Calculated properties

crystal  symmetry  theory  result
NbO4V  C2/c  HSE06 hybrid DFT  max abs(m) in V atomic spheres 1.50 μB
C20H26MnN4O12S2  P-1  r²SCAN+rVV10  C11 38.1 GPa; C12 10.6 GPa; C13 17.9 GPa; C22 44.0 GPa; C23 31.2 GPa; C33 66.9 GPa
Co4GaS8  F-43m  r2SCAN meta-GGA  Co 3d contribution to N(EF) in states per eV per Co atom 1.09; Ga 4s contribution to N(EF) in states per eV per Ga atom 0.001; Ga 4p contribution to N(EF) in states per eV per Ga atom 0.024; S 3p contribution to N(EF) in states per eV per S atom 0.67
CoGeNb  Pnma  HSE06 hybrid DFT  max abs(m) in Co atomic spheres 1.54 μB
LiO4SiY  Pnma  r2SCAN meta-GGA  energy separation between the two highest valence bands 0.00 eV
Ag6Si2Y  P4/mmm  r2SCAN meta-GGA  bulk modulus 103 GPa
Al2F11Sr2Tl  I4/mmm  r2SCAN meta-GGA  m*_DOS (electrons) 4.8 mₑ; effective density of states at the conduction band edge at room temperature 2.7e+20 cm^-3; energy separation to the next conduction band 0.93 eV; hole eff. mass 17 mₑ; effective hole mass for density of states calculations 24 mₑ; effective density of states in the valence band at room temperature 2.9e+21 cm^-3
Cu2FeO4Sc  P-3m1  r²SCAN+U  max. atomic-sphere spin moment ms 4.00 μB